DFT results

- CsGaBr<sub>4</sub> (space group Pna2<sub>1</sub>): r2SCAN density ρ 3.70 g/cm^3, energy above the lowest-energy combination of other phases -125 meV atom⁻¹, atomisation energy per atom 2.90 eV per atom
- wurtzite AlAs: HSEsol, of the electrons alone, at long wavelengths Δn 0.056, optical index n 2.863; vs observed: AlAs (zincblende, F-43m): refractive index 3.2 (298 K)